Simulation summary

hybrid DFT (HSE06) predicts that Ta3NbAs4Se4 (Pm) has a formation energy from the elements of -0.52 eV per atom. WC gives monoclinic CuHg2InTe4 (Cm, no. 8) (remark: doubtful: it includes the strain energy of another functional's geometry) a formation energy from the elements of -0.17 eV per atom. DFT (r2SCAN) gives Cs2ThAu2Te4 (C2/m) a formation energy from the elements of -1.07 eV per atom. WC predicts that trigonal MgTlO6I (P312, no. 149) (remark: doubtful: it includes the strain energy of another functional's geometry) has a formation energy from the elements of -0.90 eV per atom. hybrid DFT (HSE06) predicts that V6PtMg (Pm-3) (remark: doubtful: it includes the strain energy of another functional's geometry) has a formation energy from the elements of -0.07 eV per atom. rev-vdW-DF2 gives rhombohedral Cd5S2Se3 (R3m, no. 160) a formation energy from the elements of -0.62 eV per atom. MS1 gives monoclinic Sn2Ge2SSe3 (Pm, no. 6) (remark: doubtful: it includes the strain energy of another functional's geometry) a formation energy from the elements of -0.25 eV per atom. hybrid DFT (HSE06) gives trigonal Y2ZrAg3 (P-3m1, no. 164) a formation energy from the elements of -0.15 eV per atom. hybrid DFT (HSE06) gives Nb9FeRu2 (C2/m) a formation energy from the elements of -0.12 eV per atom. DFT (r2SCAN) predicts that trigonal LaAlWO6 (P312, no. 149) has a formation energy from the elements of -3.07 eV per atom. PET-MAD-S 1.6 (machine-learned potential) predicts that tetragonal ZrTi3N4 (I4/mmm, no. 139) has a formation energy from the elements of -1.93 eV per atom. DFT-PBEsol gives MgY3O (Pm-3m) a formation energy from the elements of -1.27 eV per atom.